Relaxed structures from a DFT study of interstitial C near the interface of SiO2 on 4H-SiC(1-100)

They can include metastable forms and reference structures, such as a clean host or a free molecule. Learned potentials proposed many of the starting structures, and made any amorphous part.

A periodic cell (C81H4O69Si112, charge -2), relaxed in r2SCAN:
266
Lattice="12.3112 0 0 0 10.0772 0 -0.1149 0.7693 25.09" pbc="T T T"
Si 4.618 5.251 0.148
C 7.84 7.065 0.154
C 4.644 7.176 0.155
H 3.069 10.023 0.183
Si 1.497 5.298 0.315
C 1.518 7.187 0.26
Si 10.665 5.216 0.408
C 10.794 7.111 0.467
C 6.176 4.574 0.987
Si 6.241 7.727 1.021
Si 6.146 2.724 1.121
Si 3.063 2.789 1.128
C 12.3 4.549 1.138
Si 3.099 7.752 1.126
Si 0.005 2.666 1.161
C 3.073 4.678 1.173
Si 0.005 7.774 1.226
Si 9.241 7.758 1.221
C 3.079 9.626 1.208
C 6.208 9.631 1.161
C 9.224 9.665 1.201
C 12.275 9.651 1.211
Si 9.217 2.713 1.292
C 9.19 4.514 1.321
Si 1.533 0.204 2.041
Si 4.639 0.198 2.013
C 1.56 2.098 2.041
C 4.591 2.099 2.005
Si 7.693 0.19 2.093
Si 10.756 0.186 2.105
C 7.65 2.077 2.099
C 10.789 2.071 2.104
Si 6.172 5.201 2.811
Si -0.014 5.204 2.936
Si 3.083 5.245 2.933
C 3.087 7.135 2.927
C 6.186 7.107 2.852
Si 9.193 5.204 2.988
C 0.013 7.105 2.985
C 9.226 7.106 2.999
Si 1.543 2.71 3.816
Si 4.604 2.711 3.788
Si 7.671 2.71 3.84
Si 10.775 2.709 3.847
C 1.538 4.597 3.839
C 4.626 4.599 3.795
Si 1.549 7.745 3.833
Si 4.645 7.742 3.77
Si 7.688 7.729 3.819
Si 10.77 7.728 3.848
C 1.533 9.636 3.832
C 4.628 9.635 3.809
C 7.65 4.591 3.857
C 10.77 4.595 3.865
C 7.692 9.62 3.862
C 10.766 9.618 3.873
Si -0.002 0.184 4.724
Si 3.081 0.184 4.694
Si 6.151 0.185 4.709
Si 9.228 0.181 4.735
C 0.004 2.081 4.731
C 3.076 2.08 4.708
C 6.133 2.077 4.712
C 9.227 2.079 4.735
Si 1.529 5.225 5.611
Si 4.619 5.223 5.569
Si 7.667 5.225 5.604
Si 10.768 5.226 5.616
C 1.54 7.12 5.628
C 4.625 7.121 5.579
C 7.684 7.118 5.616
C 10.771 7.116 5.638
Si -0.009 2.707 6.492
Si 3.068 2.705 6.47
Si 6.142 2.703 6.466
Si 9.23 2.707 6.497
C -0.013 4.596 6.523
C 3.077 4.595 6.499
C 6.133 4.59 6.493
C 9.224 4.596 6.505
Si -0.007 7.742 6.51
Si 3.087 7.739 6.484
Si 6.153 7.743 6.481
Si 9.226 7.741 6.499
C -0.007 9.63 6.511
C 3.072 9.63 6.488
C 6.152 9.631 6.495
C 9.233 9.631 6.518
C 4.608 2.076 7.345
C 1.522 2.079 7.373
C 7.683 2.08 7.372
C 10.772 2.088 7.412
Si 1.531 10.261 7.376
Si 4.611 10.259 7.358
Si 7.691 10.263 7.377
Si 10.77 10.266 7.397
Si 6.135 5.223 8.247
Si -0.028 5.225 8.293
Si 3.074 5.221 8.282
Si 9.224 5.227 8.274
C -0.018 7.119 8.307
C 3.082 7.117 8.284
C 6.159 7.116 8.263
C 9.226 7.12 8.287
Si 1.508 2.697 9.134
Si 4.61 2.704 9.09
Si 7.68 2.707 9.132
C 7.67 4.595 9.12
C 4.615 9.615 9.133
Si 10.768 2.713 9.194
C 1.511 4.587 9.166
C 4.622 4.593 9.187
C 10.744 4.605 9.23
Si 1.532 7.742 9.162
Si 4.639 7.731 9.153
Si 7.691 7.747 9.162
Si 10.746 7.747 9.192
C 1.52 9.629 9.165
C 7.696 9.633 9.16
C 10.77 9.637 9.184
C 3.071 2.047 9.931
C 6.126 2.07 9.978
C 9.212 2.08 10.04
Si 3.08 10.227 10.009
Si 6.145 10.262 10.005
C 0.003 2.096 10.12
Si -0.011 10.269 10.082
Si 9.232 10.273 10.055
Si 1.499 5.234 10.927
Si 7.659 5.234 10.862
C 1.533 7.125 10.948
C 4.678 7.112 10.948
Si 4.659 5.218 10.993
Si 10.729 5.256 11.032
C 7.693 7.132 10.955
C 10.723 7.149 11.009
Si 3.051 2.699 11.624
Si 6.081 2.675 11.727
Si 9.222 2.686 11.811
C 3.046 4.587 11.763
C 9.13 4.563 11.801
Si 3.123 7.696 11.787
Si -0.019 7.759 11.821
Si 6.187 7.799 11.846
C 3.091 9.568 11.792
C 6.15 9.674 11.779
Si -0.001 2.751 11.933
C 6.217 4.548 11.878
C -0.032 4.646 11.938
Si 9.188 7.815 11.889
C -0.015 9.623 11.877
C 9.232 9.693 11.851
C 4.529 2.089 12.611
C 1.625 2.044 12.657
C 7.616 2.115 12.651
C 10.749 2.086 12.729
Si 1.574 10.216 12.662
Si 4.6 10.275 12.662
Si 7.661 10.325 12.688
Si 10.773 10.289 12.798
O 8.699 4.943 13.176
O 3.289 6.927 13.248
O 12.245 7.097 13.326
Si 7.153 4.447 13.547
Si 2.995 5.335 13.465
O 6.395 7.491 13.477
O 8.986 7.562 13.525
Si 0.086 5.497 13.624
H 10.686 2.473 13.756
O 7.317 2.832 13.906
O 2.133 2.496 13.968
Si 3.774 2.769 14.144
H 4.624 9.817 14.068
O 1.568 5.243 14.209
O 1.699 9.651 14.166
O 7.621 9.716 14.205
O 4.004 4.4 14.342
Si 7.667 8.085 14.356
O 10.828 9.826 14.372
O 11.383 5.057 14.798
O 6.62 5.11 14.888
O 4.214 2.093 15.517
Si 1.741 8.997 15.631
O 2.777 7.749 15.76
O 7.649 7.8 15.945
Si 11.178 9.399 15.904
O 0.228 8.51 15.96
Si 11.301 4.656 16.367
Si 6.078 5.182 16.411
O 10.997 3.068 16.458
O 5.062 6.45 16.469
O 9.954 8.638 16.592
O 2.255 10.185 16.61
O 11.495 0.598 16.82
Si 4.15 2.861 16.946
Si 3.958 7.548 16.87
O 5.429 3.821 17.002
O 10.074 5.43 17.046
O 2.894 3.869 17.087
O 4.545 9.067 17.145
O 0.403 4.92 17.151
O 7.387 5.278 17.294
Si 8.515 8.32 17.265
Si 11.659 2.017 17.503
O 0.898 2.415 17.74
Si 3.464 10.192 17.697
Si 1.485 3.923 17.865
O 4.083 1.595 17.962
Si 8.783 5.502 18.031
O 7.806 9.606 17.985
O 3.222 7.099 18.241
O 8.692 7.111 18.354
O 10.981 2.126 18.95
O 8.898 4.295 19.11
O 2.844 9.618 19.076
O 1.766 4.328 19.395
Si 3.199 8.093 19.537
Si 8.024 10.143 19.549
O 9.582 9.735 19.721
O 7.861 1.73 19.767
O 4.685 8.163 20.089
Si 8.484 3.216 20.305
O 11.768 8.175 20.285
O 2.075 7.545 20.512
O 7.022 9.242 20.487
Si 11.216 2.142 20.565
Si 10.701 9.312 20.824
Si 1.159 4.328 20.905
O 0.135 3.085 21.019
O 6.392 6.484 20.973
Si 5.995 8.057 21.017
O 9.83 2.778 21.111
O 0.348 5.724 21.092
Si 0.588 7.332 21.1
O 11.521 10.714 21.061
O 7.597 4.146 21.3
O 8.728 6.702 21.772
Si 7.483 5.696 21.935
O 2.4 4.115 21.954
O 9.919 8.795 22.076
O 5.481 8.305 22.521
O 0.606 7.9 22.595
Si 9.454 7.59 23.128
O 2.94 8.954 23.135
H 9.72 5.057 23.303
Si 2.744 4.505 23.498
O 7.024 5.551 23.507
Si 4.49 8.906 23.622
O 4.092 5.408 23.733
Si 1.401 8.791 23.669
O 0.797 10.319 23.695
O 4.997 10.472 23.739
O 7.675 0.933 23.86
O 10.518 0.964 23.881
O 1.465 5.428 23.901
C 9.665 5.929 23.945
O 8.068 8.301 23.893
O 10.677 8.342 24.207
Si 11.997 1.039 24.573
Si 6.201 1.104 24.56
Si 9.094 1.218 24.618
O 2.866 3.256 24.572
O -0.049 2.659 24.783
O 5.968 2.708 24.756
O 9.085 2.843 24.877
Si 7.844 5.926 24.972

A periodic cell (C81H4O69Si112, charge +2), relaxed in r2SCAN:
266
Lattice="12.3112 0 0 0 10.0772 0 -0.1149 0.7693 25.09" pbc="T T T"
C 4.653 7.196 0.139
Si 4.538 5.285 0.174
C 7.823 7.03 0.224
C 1.546 7.217 0.246
H 3.084 10.059 0.176
Si 1.506 5.326 0.3
Si 7.691 5.153 0.433
Si 10.705 5.326 0.387
C 10.805 7.12 0.765
Si 0.002 2.689 1.138
Si 3.051 2.807 1.129
C 6.071 4.569 1.098
C 12.272 4.587 1.079
Si 3.111 7.792 1.133
Si 6.194 7.781 1.054
Si 6.12 2.684 1.167
C 9.235 4.551 1.231
C 3.051 4.7 1.188
Si 0.084 7.869 1.198
C 3.084 9.659 1.2
C 6.204 9.668 1.163
C 9.218 9.701 1.223
C 12.297 9.708 1.213
Si 9.24 2.699 1.277
Si 9.213 7.841 1.251
Si 4.625 0.219 2.036
C 1.549 2.139 2.03
C 4.575 2.114 2.012
Si 1.552 0.25 2.058
Si 7.684 0.222 2.12
Si 10.773 0.217 2.127
C 7.665 2.113 2.089
C 10.792 2.103 2.094
Si 6.122 5.236 2.925
Si 12.293 5.225 2.93
C 6.178 7.134 2.857
C 3.09 7.165 2.918
Si 9.226 5.229 2.997
Si 3.068 5.275 2.954
C -0.005 7.129 2.956
C 9.228 7.13 2.999
Si 1.537 2.736 3.825
Si 4.596 2.73 3.815
C 1.524 4.626 3.826
C 4.6 4.62 3.823
C 7.667 4.615 3.83
C 10.772 4.615 3.848
Si 1.569 7.79 3.836
Si 4.632 7.778 3.799
Si 7.669 7.768 3.843
C 1.537 9.67 3.827
C 4.627 9.664 3.814
Si 7.678 2.728 3.859
Si 10.779 2.725 3.863
Si 10.775 7.767 3.871
C 10.771 9.648 3.871
C 7.691 9.65 3.864
Si 0.005 0.212 4.744
Si 3.081 0.213 4.716
Si 6.148 0.213 4.731
C 0.004 2.106 4.726
C 3.068 2.107 4.706
C 6.136 2.104 4.707
C 9.23 2.104 4.731
Si 9.231 0.207 4.756
Si 1.523 5.249 5.62
Si 4.609 5.249 5.605
Si 7.681 5.246 5.618
Si 10.772 5.248 5.63
C 1.533 7.145 5.606
C 4.625 7.145 5.579
C 7.692 7.138 5.606
C 10.774 7.139 5.629
Si -0.007 2.729 6.507
Si 3.066 2.728 6.487
Si 6.148 2.727 6.483
Si 9.234 2.728 6.514
C -0.013 4.618 6.515
C 3.071 4.619 6.497
C 6.141 4.614 6.484
C 9.23 4.617 6.498
Si -0.004 7.769 6.523
Si 3.088 7.769 6.495
Si 6.154 7.771 6.494
Si 9.231 7.768 6.513
C -0.002 9.654 6.509
C 3.075 9.654 6.487
C 6.156 9.655 6.494
C 9.236 9.654 6.516
C 4.611 2.1 7.342
C 1.525 2.1 7.371
C 7.688 2.102 7.371
C 10.775 2.109 7.409
Si 1.534 10.284 7.391
Si 4.616 10.284 7.373
Si 7.695 10.286 7.393
Si 10.774 10.288 7.412
Si -0.022 5.246 8.303
Si 3.077 5.243 8.293
Si 6.146 5.245 8.257
Si 9.231 5.248 8.286
C -0.011 7.139 8.3
C 3.084 7.137 8.275
C 6.17 7.136 8.255
C 9.233 7.14 8.28
Si 1.514 2.717 9.145
Si 4.617 2.726 9.101
Si 7.687 2.728 9.147
C 7.679 4.615 9.121
C 4.626 9.636 9.13
Si 10.776 2.732 9.205
C 1.518 4.606 9.158
C 4.631 4.614 9.179
C 10.749 4.622 9.226
Si 1.538 7.764 9.172
Si 4.647 7.755 9.157
Si 7.699 7.769 9.171
Si 10.754 7.767 9.199
C 1.529 9.648 9.161
C 7.703 9.654 9.16
C 10.775 9.655 9.181
C 3.079 2.068 9.931
C 6.133 2.09 9.983
C 9.22 2.1 10.043
Si 3.09 10.248 10.015
Si 6.153 10.283 10.02
C 0.01 2.11 10.116
Si -0.003 10.283 10.087
Si 9.239 10.293 10.066
Si 1.515 5.25 10.926
Si 7.669 5.255 10.874
C 1.543 7.141 10.948
C 4.691 7.131 10.937
C 7.704 7.151 10.95
Si 4.671 5.239 10.998
Si 10.742 5.272 11.036
C 10.734 7.162 10.999
Si 3.064 2.719 11.633
Si 6.087 2.695 11.74
Si 9.236 2.703 11.82
C 3.062 4.606 11.76
C 9.138 4.579 11.814
Si 3.136 7.717 11.788
Si -0.012 7.768 11.83
C 3.107 9.588 11.782
C 6.162 9.691 11.787
Si 0.011 2.765 11.932
C 6.227 4.568 11.885
C -0.011 4.653 11.913
Si 6.199 7.816 11.851
Si 9.203 7.832 11.887
C -0.003 9.634 11.869
C 9.243 9.708 11.851
C 4.538 2.106 12.62
C 1.637 2.058 12.661
C 7.625 2.129 12.669
C 10.762 2.096 12.73
Si 1.586 10.229 12.653
Si 4.609 10.292 12.672
Si 7.675 10.336 12.707
Si 10.79 10.3 12.796
O 8.709 4.956 13.185
O 3.321 6.95 13.242
O 12.228 7.083 13.324
Si 3.023 5.359 13.468
O 6.417 7.486 13.474
O 9.011 7.563 13.514
Si 7.16 4.471 13.566
Si 0.113 5.482 13.599
H 10.704 2.483 13.756
O 7.331 2.849 13.909
O 2.138 2.511 13.968
O 1.726 9.631 14.135
H 4.627 9.824 14.074
Si 3.78 2.787 14.16
O 1.593 5.272 14.198
O 7.639 9.709 14.215
O 4.022 4.417 14.347
Si 7.693 8.078 14.349
O 10.861 9.818 14.357
O 11.428 4.907 14.723
O 6.639 5.114 14.923
O 4.208 2.113 15.538
Si 1.789 8.995 15.603
O 2.839 7.763 15.757
O 7.702 7.771 15.94
O 0.286 8.49 15.94
Si 11.243 9.38 15.873
Si 11.315 4.61 16.305
Si 6.078 5.176 16.441
O 5.092 6.464 16.539
O 10.95 3.053 16.562
O 10.035 8.605 16.575
O 2.288 10.213 16.554
O 11.552 0.581 16.792
O 10.063 5.473 16.824
Si 3.971 7.552 16.905
Si 4.138 2.867 16.972
O 5.418 3.826 17.04
O 2.881 3.874 17.128
O 0.386 4.914 17.125
Si 8.605 8.276 17.224
O 4.541 9.066 17.249
O 7.382 5.25 17.354
Si 11.664 1.97 17.532
Si 3.432 10.21 17.699
O 0.874 2.428 17.818
Si 1.46 3.939 17.873
Si 8.858 5.493 17.885
O 4.064 1.601 17.993
O 7.945 9.567 17.982
O 3.18 7.093 18.256
O 8.785 7.073 18.329
O 9.126 4.273 18.95
O 10.978 1.912 18.999
O 2.698 9.635 19.036
O 1.691 4.382 19.413
Si 3.035 8.119 19.502
Si 7.992 10.154 19.502
O 7.919 1.74 19.565
Si 8.582 3.179 20.039
O 9.394 9.612 20.094
O 4.46 8.23 20.211
O 11.628 8.113 20.411
O 6.813 9.442 20.397
O 1.928 7.547 20.488
Si 11.196 2.086 20.597
O 6.506 6.73 20.577
O 7.526 4.162 20.875
Si 1.115 4.303 20.917
Si 5.873 8.22 20.904
O 0.114 3.033 21.044
Si 10.653 9.269 21.022
O 9.788 2.786 21.061
O 0.28 5.679 21.206
Si 0.504 7.283 21.159
O 11.419 10.686 21.245
Si 7.437 5.694 21.337
O 8.803 6.446 21.757
O 2.382 4.101 21.959
O 10.108 8.638 22.427
O 5.557 8.251 22.498
O 0.564 7.901 22.659
O 6.754 5.58 22.938
Si 9.324 7.376 23.003
O 2.98 8.936 23.088
H 8.217 4.296 23.493
Si 2.741 4.5 23.483
Si 1.453 8.807 23.641
Si 4.531 8.892 23.572
O 0.825 10.325 23.702
O 5.047 10.456 23.703
C 7.541 5.107 23.8
O 4.108 5.4 23.761
O 7.703 0.874 23.88
O 1.492 5.463 23.895
O 10.212 6.295 23.871
O 8.09 8.012 23.902
O 10.537 0.835 23.95
Si 6.215 1.108 24.553
Si 12.041 1.068 24.574
Si 9.114 1.204 24.635
O 2.864 3.269 24.577
O -0.077 2.691 24.748
O 6.03 2.739 24.747
O 9.126 2.837 24.846

A periodic cell (C81H4O69Si112), relaxed in r2SCAN:
266
Lattice="12.3112 0 0 0 10.0772 0 -0.1149 0.7693 25.09" pbc="T T T"
Si 4.539 5.286 0.19
C 7.812 7.032 0.229
C 4.645 7.194 0.158
H 3.073 10.05 0.186
Si 1.489 5.334 0.305
Si 10.679 5.397 0.32
C 1.533 7.214 0.269
Si 7.702 5.155 0.432
C 10.788 7.17 0.449
Si 12.301 2.703 1.134
Si 3.043 2.804 1.139
C 6.07 4.569 1.104
C 12.251 4.6 1.063
Si 3.089 7.785 1.146
Si 6.208 7.772 1.058
Si 6.12 2.684 1.173
C 9.238 4.563 1.241
C 3.045 4.696 1.192
Si 9.296 7.787 1.195
Si 12.283 7.802 1.183
C 3.076 9.655 1.212
C 6.202 9.663 1.175
C 9.22 9.686 1.227
C 12.281 9.682 1.222
Si 9.24 2.718 1.278
Si 4.622 0.214 2.039
C 1.538 2.134 2.033
C 4.571 2.111 2.019
Si 1.528 0.232 2.056
Si 7.697 0.21 2.117
Si 10.766 0.212 2.121
C 7.663 2.11 2.094
C 10.788 2.106 2.098
Si 6.125 5.237 2.924
Si 12.286 5.253 2.914
C 6.179 7.133 2.868
C 3.09 7.162 2.934
Si 3.064 5.276 2.956
Si 9.23 5.254 2.984
C 0.024 7.145 2.969
C 9.221 7.146 2.983
Si 1.532 2.739 3.82
Si 4.595 2.729 3.816
C 1.518 4.626 3.826
C 4.599 4.619 3.828
C 7.669 4.619 3.834
C 10.772 4.622 3.849
Si 1.546 7.775 3.841
Si 4.634 7.773 3.798
Si 7.694 7.76 3.836
Si 10.78 7.758 3.847
C 1.535 9.666 3.837
C 4.626 9.662 3.821
Si 7.679 2.732 3.855
Si 10.778 2.735 3.855
C 7.691 9.649 3.87
C 10.769 9.649 3.875
Si 0.001 0.21 4.737
Si 3.076 0.209 4.712
Si 6.152 0.21 4.727
Si 9.233 0.206 4.749
C 0.001 2.108 4.729
C 3.066 2.106 4.709
C 6.136 2.104 4.71
C 9.23 2.106 4.734
Si 4.61 5.249 5.603
Si 1.523 5.254 5.615
Si 7.682 5.251 5.612
Si 10.773 5.253 5.62
C 1.544 7.147 5.627
C 4.627 7.145 5.589
C 7.689 7.142 5.615
C 10.775 7.142 5.629
Si -0.007 2.73 6.5
Si 3.066 2.728 6.482
Si 6.148 2.727 6.478
Si 9.235 2.73 6.508
C -0.013 4.619 6.518
C 3.071 4.618 6.502
C 6.142 4.614 6.487
C 9.232 4.619 6.501
Si -0.002 7.766 6.516
Si 3.087 7.764 6.498
Si 6.159 7.767 6.493
Si 9.234 7.765 6.505
C -0.003 9.654 6.512
C 3.076 9.654 6.493
C 6.157 9.654 6.498
C 9.237 9.654 6.519
C 4.612 2.1 7.344
C 1.524 2.1 7.373
C 7.689 2.102 7.373
C 10.775 2.11 7.412
Si 1.534 10.283 7.385
Si 4.617 10.282 7.368
Si 7.696 10.285 7.388
Si 10.775 10.287 7.406
Si -0.022 5.247 8.298
Si 3.078 5.243 8.29
Si 6.147 5.245 8.254
Si 9.232 5.248 8.281
C -0.011 7.139 8.304
C 3.09 7.137 8.288
C 6.169 7.136 8.264
C 9.235 7.141 8.284
Si 1.515 2.716 9.14
Si 4.619 2.724 9.097
Si 7.688 2.727 9.143
C 7.68 4.615 9.122
C 4.627 9.635 9.133
Si 10.775 2.732 9.201
C 1.519 4.606 9.161
C 4.632 4.613 9.182
C 10.751 4.623 9.227
Si 1.54 7.762 9.169
Si 4.649 7.751 9.159
Si 7.7 7.767 9.168
Si 10.755 7.766 9.195
C 1.529 9.648 9.163
C 7.704 9.653 9.162
C 10.776 9.656 9.183
C 3.08 2.067 9.93
C 6.134 2.089 9.983
C 9.22 2.1 10.044
Si 3.091 10.247 10.009
Si 6.154 10.281 10.014
C 0.011 2.11 10.117
Si -0.003 10.283 10.081
Si 9.24 10.293 10.061
Si 1.516 5.249 10.922
Si 7.671 5.251 10.871
C 4.693 7.129 10.946
Si 4.674 5.236 10.995
Si 10.741 5.272 11.033
C 1.544 7.14 10.952
C 7.706 7.15 10.955
C 10.735 7.164 11.003
Si 3.065 2.716 11.629
Si 6.092 2.692 11.738
Si 9.233 2.703 11.82
C 3.063 4.604 11.76
C 9.143 4.58 11.81
Si 3.138 7.715 11.786
Si -0.011 7.767 11.828
C 3.107 9.586 11.782
C 6.163 9.689 11.787
Si 0.012 2.763 11.93
C 6.228 4.566 11.885
C -0.009 4.654 11.913
Si 6.201 7.814 11.851
Si 9.204 7.831 11.886
C -0.003 9.634 11.869
C 9.243 9.709 11.852
C 4.54 2.105 12.619
Si 1.588 10.23 12.644
C 1.637 2.058 12.656
C 7.627 2.13 12.661
C 10.764 2.098 12.728
Si 4.61 10.291 12.665
Si 7.674 10.34 12.698
Si 10.79 10.302 12.788
O 8.708 4.96 13.185
O 3.317 6.949 13.246
O 12.231 7.082 13.326
Si 3.023 5.357 13.462
O 6.418 7.495 13.482
O 9.013 7.571 13.52
Si 7.162 4.465 13.559
Si 0.117 5.48 13.593
H 10.706 2.484 13.754
O 7.325 2.849 13.915
O 2.142 2.508 13.971
O 1.722 9.631 14.131
H 4.626 9.826 14.069
Si 3.783 2.786 14.152
O 1.595 5.27 14.2
O 7.641 9.72 14.214
O 4.021 4.417 14.348
Si 7.695 8.089 14.349
O 10.861 9.819 14.355
O 11.438 4.907 14.728
O 6.638 5.119 14.916
O 4.212 2.118 15.536
Si 1.79 8.999 15.597
O 2.838 7.767 15.76
O 7.706 7.791 15.944
O 0.288 8.495 15.943
Si 11.245 9.387 15.87
Si 11.323 4.615 16.31
Si 6.085 5.181 16.433
O 5.099 6.471 16.535
O 2.293 10.222 16.54
O 10.956 3.059 16.573
O 10.039 8.617 16.584
O 11.562 0.592 16.779
O 10.073 5.483 16.823
Si 3.977 7.559 16.904
Si 4.14 2.874 16.966
O 5.42 3.834 17.038
O 2.885 3.882 17.127
O 0.392 4.917 17.135
Si 8.609 8.285 17.235
O 4.543 9.076 17.237
O 7.392 5.252 17.341
Si 11.672 1.972 17.538
Si 3.43 10.215 17.691
O 0.885 2.429 17.81
Si 1.468 3.942 17.883
Si 8.865 5.49 17.885
O 4.062 1.606 17.988
O 7.955 9.57 18.005
O 3.196 7.098 18.256
O 8.789 7.07 18.326
O 9.141 4.253 18.922
O 10.997 1.901 19.003
O 2.684 9.635 19.016
O 1.709 4.372 19.42
Si 3.042 8.127 19.505
Si 8.005 10.151 19.536
O 7.929 1.742 19.588
Si 8.592 3.192 20.051
O 9.408 9.61 20.114
O 4.472 8.277 20.186
O 11.648 8.117 20.406
O 6.822 9.435 20.417
O 1.939 7.537 20.477
Si 11.209 2.074 20.609
O 6.464 6.715 20.579
O 7.561 4.202 20.861
Si 1.13 4.301 20.93
Si 5.869 8.213 20.923
O 0.132 3.024 21.035
O 9.809 2.793 21.056
Si 10.662 9.249 21.056
O 0.291 5.676 21.191
Si 0.516 7.283 21.167
O 11.429 10.676 21.247
Si 7.454 5.735 21.361
O 8.783 6.564 21.703
O 2.393 4.102 21.967
O 10.143 8.609 22.448
O 5.519 8.244 22.501
O 0.585 7.889 22.656
O 6.8 5.58 22.937
Si 9.335 7.364 23.063
O 2.965 8.942 23.11
H 8.221 4.253 23.537
Si 2.745 4.505 23.502
Si 4.514 8.888 23.6
Si 1.435 8.796 23.68
O 0.808 10.316 23.706
O 5.048 10.448 23.711
C 7.582 5.095 23.819
O 4.113 5.401 23.768
O 10.02 6.055 23.807
O 7.699 0.877 23.887
O 10.527 0.866 23.929
O 1.493 5.463 23.895
O 8.048 8 23.892
Si 12.02 1.048 24.592
Si 6.215 1.1 24.569
O 2.865 3.266 24.582
Si 9.114 1.198 24.653
O -0.075 2.677 24.758
O 6.014 2.728 24.758
O 9.117 2.832 24.859
